Relaxed structures from a DFT study of Cu(P(CH3)3)(acac) adsorbed on Al-terminated θ-CuAl2(001) precovered with 2.7 CH3CH(CH2)CH3 per nm²

They can include metastable forms and reference structures, such as a clean host or a free molecule. Learned potentials proposed many of the starting structures, and made any amorphous part.

A slab (Al80C28Cu31H61O2P), relaxed in rev-vdW-DF2 with the first 60 atoms held:
203
Lattice="13.5152 0 0 0 13.5152 0 0 0 25" pbc="T T F"
Al 2.275 0.068 6
Al 5.474 0.428 6
Al 13.447 2.275 6
Al 3.131 2.635 6
Al 7.681 2.771 6
Al 10.88 3.131 6
Al 5.338 4.978 6
Al 8.537 5.338 6
Al 13.087 5.474 6
Al 2.771 5.834 6
Al 10.744 7.681 6
Al 0.428 8.041 6
Al 4.978 8.177 6
Al 8.177 8.537 6
Al 2.635 10.384 6
Al 5.834 10.744 6
Al 10.384 10.88 6
Al 0.068 11.24 6
Al 8.041 13.087 6
Al 11.24 13.447 6
Cu 0 0 7.218
Cu 9.461 1.352 7.218
Cu 5.406 2.703 7.218
Cu 1.352 4.055 7.218
Cu 10.812 5.406 7.218
Cu 6.758 6.758 7.218
Cu 2.703 8.109 7.218
Cu 12.164 9.461 7.218
Cu 8.109 10.812 7.218
Cu 4.055 12.164 7.218
Al 3.987 0.924 8.435
Al 7.186 1.284 8.435
Al 11.736 1.419 8.435
Al 1.419 1.779 8.435
Al 9.393 3.627 8.435
Al 12.591 3.987 8.435
Al 3.627 4.122 8.435
Al 6.826 4.482 8.435
Al 1.284 6.33 8.435
Al 4.482 6.69 8.435
Al 9.033 6.826 8.435
Al 12.232 7.186 8.435
Al 6.69 9.033 8.435
Al 9.889 9.393 8.435
Al 0.924 9.529 8.435
Al 4.122 9.889 8.435
Al 12.096 11.736 8.435
Al 1.779 12.096 8.435
Al 6.33 12.232 8.435
Al 9.529 12.591 8.435
Cu 0 0 9.653
Cu 9.461 1.352 9.653
Cu 5.406 2.703 9.653
Cu 1.352 4.055 9.653
Cu 10.812 5.406 9.653
Cu 6.758 6.758 9.653
Cu 2.703 8.109 9.653
Cu 12.164 9.461 9.653
Cu 8.109 10.812 9.653
Cu 4.055 12.164 9.653
Al 2.829 5.786 10.707
Al 11.194 13.344 10.699
Al 2.305 0.063 10.834
Al 5.477 0.414 10.781
Al 13.378 2.309 10.79
Al 7.687 2.801 10.832
Al 5.353 4.945 10.785
Al 8.568 5.372 10.847
Al 0.423 8.01 10.803
Al 5.016 8.231 10.781
Al 8.217 8.506 10.833
Al 0.139 11.226 10.825
Al 7.994 13.081 10.764
Al 3.15 2.664 10.886
Al 10.839 3.18 10.889
Al 13.06 5.413 10.914
Al 10.704 7.687 10.86
Al 2.622 10.406 10.855
Al 5.884 10.817 10.939
Al 10.358 10.78 10.864
Cu 0.052 0.03 12.097
Cu 9.424 1.394 12.089
Cu 5.387 2.692 12.145
Cu 6.779 6.71 12.103
Cu 2.749 8.122 12.053
Cu 12.179 9.512 12.13
Cu 1.313 4.012 12.17
Cu 10.815 5.423 12.223
Cu 8.152 10.749 12.196
Cu 4.055 12.131 12.169
Al 11.753 1.448 12.901
Al 4.43 6.461 12.912
Al 7.089 1.004 13.008
Al 1.57 1.742 13.001
Al 6.925 4.356 13.028
Al 12.335 7.215 13.02
Al 6.611 8.965 13.023
Al 12.078 11.891 12.976
Al 9.532 12.667 13
Al 4.079 0.863 13.135
Al 1.612 6.241 13.079
Al 4.158 9.842 13.07
Al 9.481 3.538 13.414
Al 0.86 9.098 13.366
Al 1.886 12.437 13.432
Al 3.587 3.914 13.526
Al 8.797 6.27 13.519
Al 12.757 4.274 13.57
Al 10.172 10.067 13.607
Al 6.264 11.969 13.57
O 11.974 2.687 14.263
H 10.147 0.837 15.047
C 10.681 2.96 15.026
Cu 0.365 7.087 14.973
O 12.895 5.062 15.222
H 5.976 6.399 15.178
H 0.329 1.046 15.326
C 8.779 6.851 15.449
H 6.83 10.276 15.408
C 1.594 12.031 15.394
H 6.017 3.043 15.461
C 3.348 3.836 15.537
H 8.622 7.945 15.497
C 10.679 9.682 15.529
C 6.551 11.345 15.48
H 0.634 11.478 15.464
H 10.783 8.586 15.603
H 11.718 10.072 15.567
H 2.381 11.296 15.648
C 10.279 1.68 15.744
H 2.252 3.786 15.689
H 3.037 9.233 15.721
H 9.807 6.668 15.806
H 3.796 7.629 15.838
H 7.474 11.87 15.796
H 3.889 1.793 15.909
H 3.66 4.844 15.875
H 9.626 12.23 15.897
H 5.095 0.077 16.014
C 10.901 4.011 16.042
C 11.903 4.907 16.153
H 7.794 5.079 16.224
C 6.354 6.675 16.176
H 6.325 7.777 16.248
H 4.519 11.155 16.19
H 2.507 0.265 16.267
C 0.38 0.549 16.309
H 9.312 1.831 16.25
C 4.053 2.777 16.391
C 7.778 6.172 16.405
C 3.193 8.37 16.383
C 1.606 13.163 16.437
H 12.97 13.47 16.416
H 11.03 1.396 16.503
C 5.56 3.022 16.466
H 8.827 9.952 16.615
C 5.493 11.526 16.57
C 9.893 10.224 16.731
H 10.155 4.015 16.842
P 1.578 7.639 16.815
C 9.989 11.746 16.818
H 5.762 3.993 16.947
H 5.656 6.27 16.927
C 5.341 13.004 16.912
H 12.029 6.889 16.98
H 11.04 12.055 16.956
H 0.367 1.338 17.078
H 6.071 2.243 17.051
H 0.556 9.803 17.213
C 12.024 5.835 17.316
H 3.734 8.693 17.286
H 6.295 13.395 17.308
H 2.514 5.521 17.575
H 5.955 9.652 17.609
H 9.404 12.144 17.664
H 4.56 13.18 17.666
H 2.377 2.533 17.78
C 3.466 2.696 17.807
H 12.969 5.651 17.847
C 0.807 8.941 17.846
C 5.842 10.725 17.831
C 8.148 6.41 17.875
C 1.683 12.602 17.863
H 11.201 5.699 18.028
H 10.353 8.506 18.008
C 10.389 9.605 18.044
H 2.535 11.914 17.981
H 9.16 6.049 18.103
C 2.086 6.4 18.074
H 8.114 7.487 18.112
H 0.763 12.045 18.107
H 11.432 9.909 18.236
H 13.396 8.557 18.296
H 6.797 11.078 18.255
H 3.923 1.879 18.388
H 3.654 3.635 18.355
H 7.444 5.893 18.548
H 1.493 9.266 18.644
H 5.068 10.836 18.61
H 1.79 13.411 18.605
H 1.226 6.077 18.673
H 2.838 6.843 18.745
H 9.78 9.939 18.9

A slab (Al80C28Cu31H61O2P), relaxed in rev-vdW-DF2 with the first 60 atoms held:
203
Lattice="13.5152 0 0 0 13.5152 0 0 0 25" pbc="T T F"
Al 2.275 0.068 6
Al 5.474 0.428 6
Al 13.447 2.275 6
Al 3.131 2.635 6
Al 7.681 2.771 6
Al 10.88 3.131 6
Al 5.338 4.978 6
Al 8.537 5.338 6
Al 13.087 5.474 6
Al 2.771 5.834 6
Al 10.744 7.681 6
Al 0.428 8.041 6
Al 4.978 8.177 6
Al 8.177 8.537 6
Al 2.635 10.384 6
Al 5.834 10.744 6
Al 10.384 10.88 6
Al 0.068 11.24 6
Al 8.041 13.087 6
Al 11.24 13.447 6
Cu 0 0 7.218
Cu 9.461 1.352 7.218
Cu 5.406 2.703 7.218
Cu 1.352 4.055 7.218
Cu 10.812 5.406 7.218
Cu 6.758 6.758 7.218
Cu 2.703 8.109 7.218
Cu 12.164 9.461 7.218
Cu 8.109 10.812 7.218
Cu 4.055 12.164 7.218
Al 3.987 0.924 8.435
Al 7.186 1.284 8.435
Al 11.736 1.419 8.435
Al 1.419 1.779 8.435
Al 9.393 3.627 8.435
Al 12.591 3.987 8.435
Al 3.627 4.122 8.435
Al 6.826 4.482 8.435
Al 1.284 6.33 8.435
Al 4.482 6.69 8.435
Al 9.033 6.826 8.435
Al 12.232 7.186 8.435
Al 6.69 9.033 8.435
Al 9.889 9.393 8.435
Al 0.924 9.529 8.435
Al 4.122 9.889 8.435
Al 12.096 11.736 8.435
Al 1.779 12.096 8.435
Al 6.33 12.232 8.435
Al 9.529 12.591 8.435
Cu 0 0 9.653
Cu 9.461 1.352 9.653
Cu 5.406 2.703 9.653
Cu 1.352 4.055 9.653
Cu 10.812 5.406 9.653
Cu 6.758 6.758 9.653
Cu 2.703 8.109 9.653
Cu 12.164 9.461 9.653
Cu 8.109 10.812 9.653
Cu 4.055 12.164 9.653
Al 5.5 0.415 10.741
Al 2.795 5.815 10.736
Al 2.651 10.405 10.688
Al 0.096 11.244 10.668
Al 11.177 13.309 10.683
Al 2.319 0.094 10.835
Al 13.382 2.304 10.802
Al 7.703 2.807 10.797
Al 5.316 4.974 10.792
Al 8.557 5.369 10.828
Al 5.006 8.221 10.799
Al 8.002 13.071 10.757
Al 3.155 2.683 10.87
Al 10.846 3.152 10.885
Al 13.062 5.443 10.893
Al 10.736 7.674 10.873
Al 0.425 8.02 10.904
Al 8.227 8.502 10.857
Al 10.36 10.722 10.909
Al 5.888 10.819 10.936
Cu 0.113 0.01 12.141
Cu 9.426 1.359 12.073
Cu 5.401 2.731 12.097
Cu 6.769 6.714 12.106
Cu 2.667 8.19 12.129
Cu 1.324 4.029 12.175
Cu 10.791 5.362 12.191
Cu 12.257 9.468 12.221
Cu 8.132 10.762 12.219
Cu 4.049 12.171 12.168
Al 11.748 1.356 12.91
Al 1.219 10.419 12.901
Al 7.09 1.036 12.954
Al 1.581 1.801 12.992
Al 6.946 4.348 12.988
Al 4.397 6.506 12.954
Al 4.206 9.862 13.004
Al 12.07 11.867 12.956
Al 9.531 12.65 13.011
Al 4.15 0.926 13.089
Al 1.48 6.238 13.084
Al 12.256 7.088 13.089
Al 6.635 8.971 13.062
Al 9.472 3.478 13.402
Al 3.602 3.911 13.548
Al 12.712 4.177 13.506
Al 8.828 6.209 13.505
Al 10.135 10.029 13.62
Al 6.24 12.018 13.578
Al 2.048 12.768 13.769
Cu 0.625 8.347 13.89
O 11.966 2.6 14.257
C 10.665 2.893 15.009
H 10.089 0.778 15.086
O 12.777 5.077 15.069
H 6.466 5.878 15.168
H 8.308 7.91 15.315
C 8.422 6.814 15.383
H 11.764 9.699 15.37
H 12.917 13.495 15.422
H 5.15 3.588 15.463
C 4.062 3.796 15.522
C 10.678 9.527 15.511
H 7.324 0.704 15.627
H 10.574 8.432 15.606
H 3.705 8.863 15.649
C 6.083 11.73 15.578
H 1.388 2.927 15.728
H 5.308 10.956 15.724
C 10.252 1.639 15.755
C 2.137 12.876 15.776
H 3.989 4.832 15.904
H 7.024 11.268 15.926
H 4.926 -0.001 15.989
C 10.87 3.973 15.994
C 11.825 4.925 16.025
C 7.145 6.193 15.992
H 2.759 6.423 15.98
H 9.288 6.636 16.043
P 1.368 8.38 16.033
H 9.163 11.92 15.958
H 3.018 12.268 16.049
H 2.403 0.391 16.057
H 2.811 10.347 16.081
H 10.91 12.178 16.113
H 3.605 1.81 16.169
H 7.938 4.168 16.196
H 6.096 8.098 16.243
H 0.556 11.478 16.214
H 9.299 1.827 16.274
H 1.072 5.987 16.337
C 2.935 9.283 16.316
H 11.006 1.364 16.51
C 3.431 2.839 16.535
C 5.754 12.947 16.462
C 13.29 13.45 16.459
C 6.939 0.385 16.61
C 1.87 6.705 16.564
C 10.037 11.728 16.604
C 0.919 12.451 16.601
H 0.101 0.95 16.73
C 1.926 3.053 16.684
H 11.804 6.951 16.693
H 8.122 9.657 16.741
H 10.154 3.969 16.817
C 7.463 4.946 16.816
C 6.343 7.197 16.83
C 10.226 10.229 16.805
H 1.718 4.071 17.045
C 11.88 5.938 17.124
H 12.449 13.183 17.115
H 7.766 13.409 17.146
H 6.66 1.29 17.172
H 5.397 6.745 17.176
H 6.548 4.519 17.253
H 13.505 9.969 17.285
H 1.495 2.352 17.415
C 0.334 8.942 17.445
H 3.272 9.171 17.36
C 8.979 9.608 17.43
H 12.97 8.297 17.542
H 11.046 10.101 17.543
H 8.151 5.194 17.642
H 2.124 6.678 17.636
H 9.869 12.25 17.561
H 12.831 5.881 17.679
H 6.91 7.519 17.718
H 9.141 8.55 17.683
H 11.056 5.799 17.836
H 4.416 11.83 17.791
H 5.181 2.765 17.853
C 4.099 2.951 17.912
C 5.283 12.504 17.854
C 1.282 12.29 18.083
H 2.072 11.539 18.233
H 3.954 3.964 18.327
H 0.921 8.898 18.376
H 8.696 10.142 18.351
H 6.093 11.96 18.369
H 1.656 13.247 18.484
H 4.999 13.366 18.48
H 3.668 2.23 18.626
H 0.408 11.993 18.686

A slab (Al80C28Cu31H61O2P), relaxed in rev-vdW-DF2 with the first 60 atoms held:
203
Lattice="13.5152 0 0 0 13.5152 0 0 0 25" pbc="T T F"
Al 2.275 0.068 6
Al 5.474 0.428 6
Al 13.447 2.275 6
Al 3.131 2.635 6
Al 7.681 2.771 6
Al 10.88 3.131 6
Al 5.338 4.978 6
Al 8.537 5.338 6
Al 13.087 5.474 6
Al 2.771 5.834 6
Al 10.744 7.681 6
Al 0.428 8.041 6
Al 4.978 8.177 6
Al 8.177 8.537 6
Al 2.635 10.384 6
Al 5.834 10.744 6
Al 10.384 10.88 6
Al 0.068 11.24 6
Al 8.041 13.087 6
Al 11.24 13.447 6
Cu 0 0 7.218
Cu 9.461 1.352 7.218
Cu 5.406 2.703 7.218
Cu 1.352 4.055 7.218
Cu 10.812 5.406 7.218
Cu 6.758 6.758 7.218
Cu 2.703 8.109 7.218
Cu 12.164 9.461 7.218
Cu 8.109 10.812 7.218
Cu 4.055 12.164 7.218
Al 3.987 0.924 8.435
Al 7.186 1.284 8.435
Al 11.736 1.419 8.435
Al 1.419 1.779 8.435
Al 9.393 3.627 8.435
Al 12.591 3.987 8.435
Al 3.627 4.122 8.435
Al 6.826 4.482 8.435
Al 1.284 6.33 8.435
Al 4.482 6.69 8.435
Al 9.033 6.826 8.435
Al 12.232 7.186 8.435
Al 6.69 9.033 8.435
Al 9.889 9.393 8.435
Al 0.924 9.529 8.435
Al 4.122 9.889 8.435
Al 12.096 11.736 8.435
Al 1.779 12.096 8.435
Al 6.33 12.232 8.435
Al 9.529 12.591 8.435
Cu 0 0 9.653
Cu 9.461 1.352 9.653
Cu 5.406 2.703 9.653
Cu 1.352 4.055 9.653
Cu 10.812 5.406 9.653
Cu 6.758 6.758 9.653
Cu 2.703 8.109 9.653
Cu 12.164 9.461 9.653
Cu 8.109 10.812 9.653
Cu 4.055 12.164 9.653
Al 2.802 5.806 10.734
Al 2.66 10.394 10.664
Al 0.103 11.245 10.667
Al 11.173 13.315 10.673
Al 2.314 0.095 10.821
Al 5.478 0.418 10.758
Al 13.345 2.315 10.783
Al 7.682 2.819 10.828
Al 5.333 4.968 10.773
Al 8.557 5.375 10.836
Al 5.01 8.213 10.811
Al 8.232 8.504 10.837
Al 7.988 13.078 10.757
Al 3.153 2.687 10.882
Al 10.818 3.172 10.894
Al 13.059 5.463 10.879
Al 10.742 7.679 10.875
Al 0.438 8.039 10.915
Al 10.367 10.726 10.918
Al 5.887 10.826 10.933
Cu 0.091 0.037 12.119
Cu 9.393 1.392 12.078
Cu 5.382 2.738 12.138
Cu 1.293 4.032 12.146
Cu 6.754 6.731 12.106
Cu 2.7 8.155 12.123
Cu 10.795 5.397 12.193
Cu 12.273 9.499 12.227
Cu 8.155 10.778 12.223
Cu 3.992 12.147 12.195
Al 11.709 1.363 12.91
Al 1.554 1.809 12.948
Al 1.294 10.453 12.88
Al 7.071 1.018 12.968
Al 6.912 4.407 13.026
Al 4.39 6.406 12.956
Al 6.675 8.992 13.045
Al 4.235 9.831 12.987
Al 12.087 11.903 12.951
Al 9.539 12.683 13.003
Al 4.135 0.903 13.12
Al 1.46 6.232 13.074
Al 12.275 7.124 13.081
Al 9.445 3.554 13.395
Al 12.707 4.188 13.512
Al 8.817 6.332 13.471
Al 3.543 3.885 13.575
Al 6.213 12.005 13.575
Al 10.183 10.104 13.674
Al 1.979 12.854 13.822
Cu 0.68 8.372 13.86
O 11.913 2.62 14.239
C 10.629 2.95 14.998
H 9.974 0.861 15.056
O 12.866 5.005 15.109
H 6.013 7.413 15.217
H 11.925 9.951 15.348
H 5.951 3.441 15.422
C 8.77 6.913 15.398
H 0.246 1.41 15.483
C 3.11 3.519 15.524
H 8.757 8.013 15.454
H 2.165 2.948 15.567
H 3.85 8.634 15.604
C 10.863 9.716 15.558
C 6.171 11.604 15.558
C 10.165 1.706 15.736
H 10.837 8.621 15.698
H 5.568 10.689 15.69
H 6.993 0.768 15.803
H 7.306 5.367 15.818
H 9.742 6.591 15.807
H 7.205 11.314 15.819
C 1.753 12.593 15.807
H 2.845 4.522 15.899
H 3.117 10.24 15.873
H 0.9 11.889 15.892
C 10.883 4.011 15.996
P 1.473 8.43 15.985
H 9.524 12.205 16.013
C 11.901 4.898 16.058
H 2.648 12.026 16.119
H 4.777 13.162 16.142
H 4.275 1.843 16.233
H 9.216 1.925 16.249
C 7.614 6.338 16.25
H 2.816 6.464 16.191
C 6.396 7.262 16.241
C 3.122 9.196 16.207
H 11.28 12.346 16.23
C 5.475 3.614 16.403
H 1.098 6.038 16.388
C 0.271 1.008 16.508
H 10.903 1.394 16.494
C 4.127 2.91 16.496
H 5.334 4.699 16.526
C 5.693 12.683 16.546
H 12.911 0.344 16.615
C 6.748 0.256 16.748
H 2.407 0.921 16.679
C 1.868 6.771 16.656
H 6.653 8.252 16.654
C 10.361 11.94 16.682
C 1.552 0.234 16.792
H 10.155 4.033 16.809
H 5.571 6.851 16.848
H 12.095 6.899 16.793
H 8.323 9.947 16.768
C 10.45 10.428 16.857
H 0.318 10.268 17.091
H 7.679 13.328 17.14
H 0.134 1.858 17.197
H 6.181 3.276 17.178
C 12.036 5.871 17.189
C 0.494 9.21 17.328
H 3.429 9.152 17.265
H 13.037 8.71 17.42
H 6.406 1.016 17.467
C 9.169 9.866 17.469
H 11.257 10.24 17.595
H 10.196 12.449 17.646
C 8.027 6.062 17.702
H 2.007 6.803 17.749
H 9.289 8.805 17.726
H 8.874 5.364 17.755
H 12.956 5.686 17.766
H 4.544 11.308 17.807
C 3.615 2.989 17.943
H 11.182 5.808 17.876
C 5.335 12.066 17.905
H 2.6 2.58 18.043
H 8.321 6.991 18.215
C 1.544 13.239 18.239
H 3.58 4.044 18.267
H 7.191 5.619 18.268
H 1.035 9.139 18.284
H 6.219 11.573 18.342
H 8.895 10.413 18.386
H 0.693 12.554 18.398
H 2.468 12.691 18.478
H 4.276 2.445 18.639
H 4.987 12.834 18.616
H 1.443 0.552 18.959

A slab (Al80C28Cu31H61O2P), relaxed in rev-vdW-DF2 with the first 60 atoms held:
203
Lattice="13.5152 0 0 0 13.5152 0 0 0 25" pbc="T T F"
Al 2.275 0.068 6
Al 5.474 0.428 6
Al 13.447 2.275 6
Al 3.131 2.635 6
Al 7.681 2.771 6
Al 10.88 3.131 6
Al 5.338 4.978 6
Al 8.537 5.338 6
Al 13.087 5.474 6
Al 2.771 5.834 6
Al 10.744 7.681 6
Al 0.428 8.041 6
Al 4.978 8.177 6
Al 8.177 8.537 6
Al 2.635 10.384 6
Al 5.834 10.744 6
Al 10.384 10.88 6
Al 0.068 11.24 6
Al 8.041 13.087 6
Al 11.24 13.447 6
Cu 0 0 7.218
Cu 9.461 1.352 7.218
Cu 5.406 2.703 7.218
Cu 1.352 4.055 7.218
Cu 10.812 5.406 7.218
Cu 6.758 6.758 7.218
Cu 2.703 8.109 7.218
Cu 12.164 9.461 7.218
Cu 8.109 10.812 7.218
Cu 4.055 12.164 7.218
Al 3.987 0.924 8.435
Al 7.186 1.284 8.435
Al 11.736 1.419 8.435
Al 1.419 1.779 8.435
Al 9.393 3.627 8.435
Al 12.591 3.987 8.435
Al 3.627 4.122 8.435
Al 6.826 4.482 8.435
Al 1.284 6.33 8.435
Al 4.482 6.69 8.435
Al 9.033 6.826 8.435
Al 12.232 7.186 8.435
Al 6.69 9.033 8.435
Al 9.889 9.393 8.435
Al 0.924 9.529 8.435
Al 4.122 9.889 8.435
Al 12.096 11.736 8.435
Al 1.779 12.096 8.435
Al 6.33 12.232 8.435
Al 9.529 12.591 8.435
Cu 0 0 9.653
Cu 9.461 1.352 9.653
Cu 5.406 2.703 9.653
Cu 1.352 4.055 9.653
Cu 10.812 5.406 9.653
Cu 6.758 6.758 9.653
Cu 2.703 8.109 9.653
Cu 12.164 9.461 9.653
Cu 8.109 10.812 9.653
Cu 4.055 12.164 9.653
Al 2.805 5.792 10.731
Al 11.224 13.329 10.675
Al 2.309 0.103 10.811
Al 5.511 0.411 10.764
Al 13.391 2.29 10.815
Al 7.703 2.819 10.802
Al 5.339 4.958 10.767
Al 0.421 8.012 10.821
Al 5.022 8.219 10.814
Al 8.217 8.521 10.839
Al 2.588 10.38 10.764
Al 8.034 13.063 10.823
Al 3.147 2.688 10.885
Al 10.849 3.172 10.895
Al 8.564 5.389 10.858
Al 13.057 5.415 10.942
Al 10.709 7.698 10.869
Al 5.899 10.811 10.91
Al 10.367 10.79 10.852
Al 0.03 11.236 10.869
Cu 9.438 1.372 12.079
Cu 5.382 2.696 12.109
Cu 6.76 6.735 12.123
Cu 2.755 8.105 12.071
Cu 4.074 12.136 12.122
Cu 0.043 13.489 12.117
Cu 1.307 3.995 12.196
Cu 10.798 5.429 12.237
Cu 12.156 9.544 12.162
Cu 8.182 10.812 12.2
Al 11.763 1.403 12.909
Al 4.416 6.395 12.948
Al 9.846 12.63 12.945
Al 7.117 1.076 12.973
Al 1.575 1.682 13.014
Al 6.884 4.348 13.019
Al 12.335 7.241 13.019
Al 6.658 9.036 13.04
Al 4.164 9.852 13.047
Al 1.769 11.798 12.989
Al 4.069 0.854 13.099
Al 1.598 6.239 13.126
Al 0.878 9.21 13.329
Al 9.449 3.508 13.398
Al 8.755 6.215 13.547
Al 6.226 12.041 13.514
Al 3.575 3.804 13.559
Al 12.73 4.264 13.58
Al 10.187 10.069 13.602
Al 12.469 11.835 13.625
O 11.937 2.67 14.25
H 10.083 0.799 15.03
C 10.642 2.924 15.011
Cu 0.304 7.147 14.971
H 0.019 1.058 15.155
O 12.838 5.066 15.227
H 5.871 2.3 15.344
H 5.846 7.486 15.315
H 10.436 8.331 15.437
C 8.482 6.633 15.501
C 10.418 9.434 15.507
H 7.383 11.159 15.546
C 6.483 11.794 15.5
H 3.778 12.388 15.512
C 3.473 3.709 15.578
H 6.84 5.183 15.601
H 8.457 7.727 15.614
C 12.938 11.9 15.611
H 1.498 12.53 15.593
C 10.209 1.647 15.722
H 11.462 9.714 15.74
H 2.403 3.905 15.793
H 3.538 1.583 15.947
H 4.024 4.611 15.914
H 3.456 8.363 15.859
H 5.041 10.268 15.948
H 13.089 10.841 15.895
H 6.793 12.785 15.889
C 10.856 3.972 16.028
H 9.403 6.286 15.998
C 11.833 4.895 16.14
H 2.4 9.773 16.116
H 9.515 11.988 16.065
H 12.004 12.212 16.111
C 0.317 0.714 16.156
H 9.226 1.818 16.194
C 7.233 6.038 16.195
C 0.58 12.727 16.19
C 6.111 7.071 16.303
C 5.486 2.389 16.373
C 3.96 2.505 16.396
H 8.453 9.665 16.363
C 5.391 11.216 16.402
H 1.209 1.283 16.462
H 10.923 1.356 16.51
C 4.205 12.169 16.505
C 2.767 8.842 16.572
H 5.201 6.626 16.74
C 9.499 9.873 16.659
H 13.013 0.982 16.844
H 5.942 3.287 16.823
H 10.112 3.963 16.827
H 5.838 1.513 16.942
H 11.873 6.892 16.917
P 1.367 7.713 16.887
H 6.421 7.913 16.946
C 9.61 11.368 16.971
H 4.524 13.126 16.951
H 3.409 11.757 17.14
H 2.907 5.865 17.208
C 11.882 5.85 17.287
H 10.588 11.587 17.429
H 8.288 4.676 17.55
H 3.309 9.074 17.502
C 7.561 5.5 17.593
C 0.869 12.321 17.642
H 13.374 9.436 17.732
H 1.206 11.278 17.717
H 8.83 11.684 17.679
C 3.471 2.581 17.85
C 2.175 6.376 17.846
H 9.66 7.993 17.771
H 6.742 10.168 17.777
C 5.916 10.893 17.808
H 2.374 2.664 17.902
H 12.805 5.709 17.872
C 9.779 9.072 17.938
H 11.025 5.713 17.959
H 6.656 5.122 18.098
H 1.643 12.962 18.095
H 1.437 5.631 18.171
H 7.987 6.3 18.222
C 0.41 8.599 18.181
H 13.467 12.422 18.247
H 10.811 9.254 18.282
H 6.289 11.809 18.297
H 3.775 1.69 18.425
H 3.9 3.465 18.351
H 5.12 10.476 18.45
H 13.203 7.916 18.644
H 2.685 6.794 18.729
H 9.098 9.372 18.754
H 1.088 8.987 18.957
